{"formula": "OH-covered bixbyite-type In₂O₃(111) with 3.4 nm⁻² bridge-bonded OH, after one-for-one Cl-for-OH exchange of 1.1 OH nm⁻²", "case": "reaction OH(surface) + HCl(g) → Cl(surface) + H2O(g), 1.78 nm² cell", "xc": "r²SCAN+rVV10", "remark": "not checked against measurements", "integral reaction energy at this coverage, averaged from zero coverage [eV]": -1.03, "mean differential reaction energy over the coverage step from 0.6 per nm² to this coverage [eV]": -1.02}
{"formula": "single extra Na atom in B- and P-containing silicate glass (BPSG) with 3 B and 2 P per 14 Si", "case": "charge +1, mean over cells", "xc": "r²SCAN+rVV10 on r²SCAN geometries", "remark": "not checked against measurements; the glass is a bond-switching model", "diffusion barrier for 10 Å of travel starting at the global-minimum site [eV]": 1.25}